DFT results

monoclinic ZrO2, space group P21/c, with Ga on 6.25% and Nb on 6.25% of cation sites, no applied stress, one SQS realization with cell contents Zr28Ga2Nb2O64 / HSE06 on r²SCAN+rVV10 geometries (remark: not checked against measurements) / computed E_g (counting any defect levels) 4.61 eV
charge-compensated La/Sc co-doped polar orthorhombic HfO2 (Pca2_1) with La on 3.12% and Sc on 3.12% of cation sites and vacancies on 1.56% of O sites, fully relaxed, one Hf30LaScO63 SQS, lowest unconstrained polarization switching pathway found for 32 f.u. / HSE06 on r²SCAN+rVV10 geometries / computed E_g (at the transition state) 5.05 eV
vacancy-compensated In-doped ZrO2 (monoclinic, P21/c) with 12.5% In on cation sites and 3.12% vacancies on O sites, no applied stress, one SQS realization with cell contents Zr28In4O62 / hybrid DFT (HSE06) (remark: not checked against measurements) / computed E_g (counting any defect levels) 5.14 eV
layered hexagonal phase of AlN with a scandium cation fraction of 33.3%, constrained to stay flat, ε_xx = ε_yy = +3% referred to the wurtzite phase's (0001) plane, one SQS realization, Al32Sc16N48 / r²SCAN+rVV10 (remark: the same calculation in HSE06 missed its lab check) / computed E_g (counting any defect levels) 1.78 eV
P21/c Hf0.5Zr0.5O2 with 6.25% of the cations replaced by Ge, in-plane lattice fixed to the polar phase's (001) plane at -1% biaxial strain, most stable orientation of this phase, one Hf15Zr15Ge2O64 special quasirandom structure / r²SCAN+rVV10 (remark: not checked against measurements) / computed E_g (counting any defect levels) 4.02 eV
tetragonal (P42/nmc) ZrO2 with La on 6.25% of the cation sites and Ta on 6.25% of the cation sites, stress-free, one quasi-random Zr28La2Ta2O64 cell / DFT (PBEsol) (remark: not checked against measurements) / computed E_g (counting any defect levels) 3.81 eV
Sc,Nb-codoped polar orthorhombic ZrO2 (Pca2₁) with 6.25% Sc and 6.25% Nb on the cation sites, no applied stress, one SQS realization with cell contents Zr28Sc2Nb2O64 / hybrid DFT (HSE06) (remark: not checked against measurements) / computed E_g (counting any defect levels) 4.81 eV
rock salt GaN with Si on 12.5% of the cation sites and compensating vacancies on 4.17% of the cation sites, stress-free, one quasi-random Ga40Si6N48 cell / HSE06 on r²SCAN+rVV10 geometries (remark: this method missed its lab check) / computed E_g (counting any defect levels) 2.20 eV
anti-aligned PtSe2 bilayer in the AbC AcB registry, biaxial strain of +4%, stacking sequence read from the bottom up, capital letters denote anions / DFT-LDA (remark: not checked against measurements) / computed E_g 0.26 eV
wurtzite AlN with Si on 6.25% of the cation sites and compensating vacancies on 2.08% of the cation sites, (0001) film at +3% biaxial strain, one quasi-random Al44Si3N48 cell / HSE06 on r²SCAN+rVV10 geometries (remark: this method missed its lab check) / computed E_g (counting any defect levels) 3.83 eV
perovskite-structured SrTiO3, (110)-oriented film, in-plane lattice parameters fixed to those of SrIrO3, space group Cc (No. 9) / HSE06 on r²SCAN+rVV10 geometries (remark: not checked against measurements; its symmetry isn't settled) / computed E_g 3.46 eV
polar orthorhombic (Pca21) ZrO2 with Al on 3.12% of the cation sites, Y on 3.12% of the cation sites and compensating vacancies on 1.56% of the O sites, stress-free, one quasi-random Zr30AlYO63 cell / HSE06 on r²SCAN+rVV10 geometries (remark: not checked against measurements) / computed E_g (counting any defect levels) 5.19 eV
zinc blende AlN with Mg on 8.33% of the cation sites and Hf on 8.33% of the cation sites, stress-free, one quasi-random Al40Mg4Hf4N48 cell / HSE06 on r²SCAN+rVV10 geometries (remark: this method missed its lab check) / computed E_g (counting any defect levels) 3.33 eV
Ba-doped polar orthorhombic Hf0.5Zr0.5O2 (Pca2₁) with Ba on 3.12% of cation sites and charge-compensating vacancies on 1.56% of O sites, (001) film, ε_xx = ε_yy = -1%, single SQS cell (Zr16Hf15BaO63) / HSE06 on r²SCAN+rVV10 geometries (remark: not checked against measurements) / computed E_g (counting any defect levels) 5.46 eV
tetragonal (P42/nmc) Hf0.5Zr0.5O2 with Ce on 3.12% of the cation sites, stress-free, one quasi-random Zr16Hf15CeO64 cell / r²SCAN+rVV10 (remark: not checked against measurements) / computed E_g (counting any defect levels) 2.80 eV
Ga,F-codoped polar orthorhombic ZrO2 (Pca2₁) with Ga on 3.12% of cation sites and F on 1.56% of anion sites, no applied stress, one SQS realization with cell contents Zr31GaO63F / hybrid DFT (HSE06) (remark: not checked against measurements) / computed E_g (counting any defect levels) 5.61 eV
zinc blende AlN with Sc on 27.1% of the cation sites, stress-free, one quasi-random Al35Sc13N48 cell / HSE06 on r²SCAN+rVV10 geometries (remark: this method missed its lab check) / computed E_g (counting any defect levels) 4.15 eV
tetragonal (P42/nmc) Hf0.5Zr0.5O2 with Ge on 6.25% of the cation sites and uncompensated vacancies on 3.12% of the O sites, stress-free, one quasi-random Hf15Zr15Ge2O62 cell / HSE06 on r²SCAN+rVV10 geometries (remark: not checked against measurements) / computed E_g (counting any defect levels) 3.98 eV
P21/c HfO2 with 3.12% of the cations replaced by Si, no applied stress, one SQS realization with cell contents Hf31SiO64 / HSE06 on r²SCAN+rVV10 geometries (remark: not checked against measurements) / computed E_g (counting any defect levels) 5.65 eV
wurtzite AlN with Zn on 12.5% of the cation sites and compensating vacancies on 4.17% of the N sites, stress-free, one quasi-random Al42Zn6N46 cell / HSE06 on r²SCAN+rVV10 geometries (remark: this method missed its lab check) / computed E_g (counting any defect levels) 2.06 eV
monoclinic (P21/c) ZrO2 with Sr on 3.12% of the cation sites and compensating vacancies on 1.56% of the O sites, clamped to the polar phase's (111) plane at +2% biaxial strain, in its own lowest orientation, one quasi-random Zr31SrO63 cell / HSE06 on r²SCAN+rVV10 geometries (remark: not checked against measurements) / computed E_g (counting any defect levels) 5.13 eV
charge-compensated Y/Ga co-doped polar orthorhombic ZrO2 (Pca2_1) with Y on 3.12% and Ga on 3.12% of cation sites and vacancies on 1.56% of O sites, stress-free, single Zr30YGaO63 special quasirandom structure, collective polarization reversal through the nonpolar tetragonal intermediate / HSE06 on r²SCAN+rVV10 geometries / computed E_g (at the transition state) 5.31 eV
the 180° domain wall on (21-30) in wurtzite AlN, an IDB* with a kink every 2½ cells, whose step moves those kinks, at -3% biaxial strain across the polar axis / r²SCAN+rVV10 (remark: not checked against measurements; small changes of the gap are unreliable) / computed E_g (of a single domain, on the supercell's k-mesh) 5.31 eV / computed E_g (with the walls, on the supercell's k-mesh) 5.33 eV / upward shift of the valence band top from its single-domain position -0.03 eV / E_c − E_c(single domain) -0.01 eV
polar orthorhombic (Pca21) Hf0.5Zr0.5O2 with Y on 12.5% of the cation sites, Ce on 6.25% of the cation sites and compensating vacancies on 3.12% of the O sites, stress-free, one quasi-random Hf13Zr13Y4Ce2O62 cell / r²SCAN+rVV10 (remark: not checked against measurements; the polar phase is strongly distorted; a more distorted form of the stress-free polar phase is lower) / computed E_g (counting any defect levels) 2.35 eV
polar orthorhombic (Pca21) ZrO2 with Y on 12.5% of the cation sites, Si on 6.25% of the cation sites and compensating vacancies on 3.12% of the O sites, stress-free, one quasi-random Zr26Y4Si2O62 cell, lowest unconstrained path found for polarization reversal in 32 formula units / HSE06 on r²SCAN+rVV10 geometries / computed E_g (at the transition state) 4.91 eV
wz-Ga0.75Sc0.25N with a cation-site Y concentration of 12.5%, no applied stress, one SQS realization with cell contents Ga30Sc12Y6N48 / DFT (PBEsol) (remark: the same calculation in HSE06 missed its lab check) / computed E_g (counting any defect levels) 2.21 eV
layered hexagonal phase of GaN with a scandium cation fraction of 25%, constrained to stay flat, ε_xx = ε_yy = -1% referred to the wurtzite phase's (0001) plane, one SQS realization, Ga36Sc12N48 / HSE06 on r²SCAN+rVV10 geometries (remark: this method missed its lab check) / computed E_g (counting any defect levels) 3.35 eV
a parallel bilayer of WS2 in AbA BcB stacking, under a vertical pressure of 4 GPa, sites lettered from the bottom, anions in capitals / HSE06 on r²SCAN+rVV10 geometries (remark: not checked against measurements) / computed E_g 1.58 eV
tetragonal polymorph of Hf0.5Zr0.5O2 (P42/nmc), in-plane lattice fixed to the polar phase's (111) plane at +1% biaxial strain, most stable orientation of this phase, one Hf16Zr16O64 special quasirandom structure / HSE06 on r²SCAN+rVV10 geometries (remark: not checked against measurements) / computed E_g 5.93 eV
Sr-doped polar orthorhombic HfO2 (Pca2₁) with Sr on 3.12% of cation sites and charge-compensating vacancies on 1.56% of O sites, (111) film, ε_xx = ε_yy = +1%, single SQS cell (Hf31SrO63) / DFT (r2SCAN) (remark: not checked against measurements) / computed E_g (counting any defect levels) 4.22 eV
Sc/Ta-codoped HfO2 in the antipolar Pbca phase, 3.12 cation% Sc and 3.12 cation% Ta, no applied stress, one SQS realization with cell contents Hf30ScTaO64 / DFT-LDA (remark: not checked against measurements) / computed E_g (counting any defect levels) 3.77 eV
HfO2, polar orthorhombic phase (Pca21), (111) thin film under 0% biaxial strain / HSE06 on r²SCAN+rVV10 geometries (remark: not checked against measurements) / computed E_g 6.14 eV